When N on O's site in amorphous Ga-Zn oxide (Ga:Zn = 1:1) (at an O site originally bonded to Ga at 1.91 Å, Zn at 1.98 Å, Zn at 2.00 Å, Zn at 2.02 Å) is calculated with HSE06 (remark: a learned potential made the glass; not checked against measurements, and a related check on crystals missed; a single hole may be bound too weakly; one site in one model), the effective U parameter (correlation energy) is -0.35 eV. When HCl* on Al-terminated θ-CuAl2(001) with 13.7 O* per nm² already present (in-plane cell area 1.46 nm²) is calculated with optB88-vdW//rev-vdW-DF2 (remark: the same calculation in rev-vdW-DF2 missed its lab check on clean surfaces; the surface itself rearranges; the layer rearranges into a lower form than its reference; an adsorbed state may be short-lived; the layer has a lower arrangement that the search missed; may include a further rebuilding of the surface; it binds differently on the clean surface), the E_ads − E_ads(clean surface), positive if weaker is 0.43 eV. When Y-doped antipolar orthorhombic Pbca ZrO2 with 6.25% Y on the cation sites and 1.56% charge-compensating O vacancies on the O sites (epitaxially strained to the (111) plane of the polar phase at 0% biaxial strain, in its own lowest-energy orientation, single Zr30Y2O63 SQS) is calculated with r2SCAN+rVV10 (remark: not checked against measurements), the smallest pseudocubic lattice constant is 5.055 Å, the second-longest pseudocubic lattice parameter is 5.115 Å and the largest pseudocubic lattice parameter is 5.271 Å. We ran PBEsol on HSE06 geometries on Hf-site Mn in monoclinic hafnium oxide (P2_1/c) (charge +1, spin 2, about C1 symmetry, nucleus: O with 3 Hf at 2.05 to 2.14 Å, 5.19 Å from the atom with the most spin) (remark: the ground state is unsure) and found that its ¹⁷O isotropic hyperfine coupling constant is -2.01 MHz, its ¹⁷O dipolar hyperfine coupling T (A∥ = a_iso + 2T) is -4.43 MHz and its integrated spin magnetization in the atom's Voronoi volume is 0.114 electrons. We ran r2SCAN-D4//ωB97X-D3(BJ) on the process e⁻ + Ca(O2CH)2 → Ca(O2CH)⁻ + O2CH (DEA, gas phase) (remark: not checked against measurements) and found that its 0 K thermochemical threshold energy is 4.84 eV. We ran CCSD(T)//PBE0-D3(BJ) on the gas-phase reaction RuF5 + SiH4 → RuHF4 + SiH3F (remark: not checked against measurements) and found that its reaction enthalpy ΔHr at T = 298 K is -223.0 kJ mol⁻¹. We ran r2SCAN + one-dimensional multiphonon theory with HSE06 coupling on a vacancy of Si next to interstitial Li in diamond cubic Si (Fd-3m) (net spin 3 μB at charge 0 and 2 μB at charge -1) (remark: the spin is unsure; from an extrapolated curve; other routes probably dominate; such values missed their lab check badly, and real capture can be far faster) and found that its direct MPE hole capture cross section at 300 K (initial charge -1) is 6.7e-17 cm². When a free-standing 0.86 nm diameter [111] nanowire of W (Im-3m) (10 atoms per repeat) is calculated with r2SCAN, the average relaxation-induced bond strain with respect to the ideal as-cut geometry is -2.7 % and the maximum internuclear distance across the wire is 7.4 Å.